1. Au2 Ti1 (space group I4/mmm): r2SCAN meta-GGA wavenumber of the lowest-lying optical phonon at the Brillouin zone centre (negative if imaginary) 116.2 cm-1
2. wurtzite aluminum antimonide (space group P63mc): DFT (PBEsol) wavenumber of the lowest-lying optical phonon at the Brillouin zone centre (negative if imaginary) 44.22 cm-1
3. Ga1 In1 P1 Sb1 (space group P3m1): PET-OMat-S (machine-learned potential) wavenumber of the lowest-lying optical phonon at the Brillouin zone centre (negative if imaginary) 43.53 cm-1
4. Fe2CoAu (space group P4/mmm): DFT (PBE) wavenumber of the lowest-lying optical phonon at the Brillouin zone centre (negative if imaginary) 120.1 cm-1
5. wurtzite cadmium sulfide (space group P63mc), (11-20) plane strained biaxially by +2.4%: DFT (PBEsol) wavenumber of the lowest-lying optical phonon at the Brillouin zone centre (negative if imaginary) 42.43 cm-1
6. Mg3SeTe2 (space group P3m1), +0.5% biaxial strain in the (0001) plane: DFT (PBEsol) wavenumber of the lowest-lying optical phonon at the Brillouin zone centre (negative if imaginary) 33.12 cm-1, mean high-frequency relative permittivity 5.390, static refractive index n(0) averaged over directions 2.322
7. ZrSiS (space group P4/nmm): DFT (PBEsol) wavenumber of the lowest-lying optical phonon at the Brillouin zone centre (negative if imaginary) 131.1 cm-1
8. alumina (space group R3m): DFT-LDA wavenumber of the lowest-lying optical phonon at the Brillouin zone centre (negative if imaginary) 232.3 cm-1
9. SnSiO4 (space group Cmmm): DFT (PBEsol) wavenumber of the lowest-lying optical phonon at the Brillouin zone centre (negative if imaginary) 134.8 cm-1
10. Ge1 Si3 Ti4 (space group R3): PET-OMat-S (machine-learned potential) wavenumber of the lowest-lying optical phonon at the Brillouin zone centre (negative if imaginary) 78.18 cm-1
11. B1 In1 Sb2 (space group P3m1): PET-OMat-S (machine-learned potential) wavenumber of the lowest-lying optical phonon at the Brillouin zone centre (negative if imaginary) 38.72 cm-1
12. PbCdSeTe (space group R3m), -0.8% uniaxial strain along [0001]: r2SCAN meta-GGA wavenumber of the lowest-lying optical phonon at the Brillouin zone centre (negative if imaginary) 47.41 cm-1
13. Cd1 Ni1 O4 (space group Imma): PET-OMAD-S (machine-learned potential) wavenumber of the lowest-lying optical phonon at the Brillouin zone centre (negative if imaginary) 17.73 cm-1
14. As1 Mg2 Rb1 Se1 (space group I-4m2), under biaxial strain of -1.5% in the (001) plane, other dimensions fixed: PET-OMAD-S+D3(BJ) (machine-learned potential) wavenumber of the lowest-lying optical phonon at the Brillouin zone centre (negative if imaginary) 19.50 cm-1
15. Ga1 In1 Se2, nanosheet: r2SCAN meta-GGA wavenumber of the lowest-lying optical phonon at the Brillouin zone centre (negative if imaginary) 47.45 cm-1
16. Hg5 S3 Se2 (space group R3m): Stillinger-Weber (force field) wavenumber of the lowest-lying optical phonon at the Brillouin zone centre (negative if imaginary) 28.15 cm-1
17. HgZn3S2Se2 (space group P3m1): DFT (PBEsol) wavenumber of the lowest-lying optical phonon at the Brillouin zone centre (negative if imaginary) 29.04 cm-1
18. C2 Si1 Zr1 (space group P3m1): r2SCAN meta-GGA wavenumber of the lowest-lying optical phonon at the Brillouin zone centre (negative if imaginary) 33.26 cm-1
19. As1 Ga3 P2 (space group P3m1), +0.75% [0001] uniaxial strain: DFT-LDA wavenumber of the lowest-lying optical phonon at the Brillouin zone centre (negative if imaginary) 63.21 cm-1
20. Mo1 Se4 W1 (space group P-6m2): GFN1-xTB (tight binding) (remark: doubtful: it relaxed to a cell whose proportions differ from the given one's by over 8%) wavenumber of the lowest-lying optical phonon at the Brillouin zone centre (negative if imaginary) 20.26 cm-1
21. As1 Bi1 Ga1 In1 (space group P3m1): MACE-MPA-0 (machine-learned potential) wavenumber of the lowest-lying optical phonon at the Brillouin zone centre (negative if imaginary) 35.82 cm-1
22. Ba1 Ca1 O6 Zr2 (space group Fm-3m): r2SCAN meta-GGA wavenumber of the lowest-lying optical phonon at the Brillouin zone centre (negative if imaginary) -191.4 cm-1
23. AlB3N3As (space group P3m1): GFN1-xTB (tight binding) wavenumber of the lowest-lying optical phonon at the Brillouin zone centre (negative if imaginary) 12.11 cm-1
24. Al1 B4 N1 Sb4 (space group R3m): SevenNet-0 (machine-learned potential) wavenumber of the lowest-lying optical phonon at the Brillouin zone centre (negative if imaginary) 45.80 cm-1
25. CuAu-I ordered InGaAs2 (space group P-4m2): r2SCAN meta-GGA wavenumber of the lowest-lying optical phonon at the Brillouin zone centre (negative if imaginary) 63.24 cm-1
26. VSi (space group Cmmm): DFT (PBE) wavenumber of the lowest-lying optical phonon at the Brillouin zone centre (negative if imaginary) -55.55 cm-1
27. smithsonite (zinc carbonate), external pressure of 20 GPa: DFT (PBEsol) wavenumber of the lowest-lying optical phonon at the Brillouin zone centre (negative if imaginary) 136.9 cm-1, mean high-frequency relative permittivity 3.592, static refractive index n(0) averaged over directions 1.895, Δn (ne − no) -0.265 [expt.: ZnCO3 (R-3c) at ambient pressure: refractive index 1.7; ZnCO3 (smithsonite, R-3c) at ambient pressure: size of the birefringence 0.228 (at 589 nm)]
28. wurtzite cadmium selenide: RPBE+D3 wavenumber of the lowest-lying optical phonon at the Brillouin zone centre (negative if imaginary) 25.90 cm-1
29. In3 O6 Sc1 (space group P-3m1): DFT (PBE) wavenumber of the lowest-lying optical phonon at the Brillouin zone centre (negative if imaginary) -63.06 cm-1
30. Al1 In1 N2 (space group P3m1): MACE-MPA-0 (machine-learned potential) wavenumber of the lowest-lying optical phonon at the Brillouin zone centre (negative if imaginary) 139.9 cm-1
31. Al2 Ga1 In1 S6 (space group Pm): MACE-MPA-0 (machine-learned potential) wavenumber of the lowest-lying optical phonon at the Brillouin zone centre (negative if imaginary) 24.59 cm-1
32. Ag1 Na1 Se1 (space group P4/nmm): PET-MAD-S 1.6 (machine-learned potential) wavenumber of the lowest-lying optical phonon at the Brillouin zone centre (negative if imaginary) 61.47 cm-1